First-principles data

Compound  Symmetry  Method  Average QTAIM charge of Sc [e]  Average QTAIM charge of Hf [e]  Average QTAIM charge of Fe [e]  Average QTAIM charge of Co [e]
CoFeHfSc  F-43m  DFT (r2SCAN)  1.44  1.19  -1.29  -1.35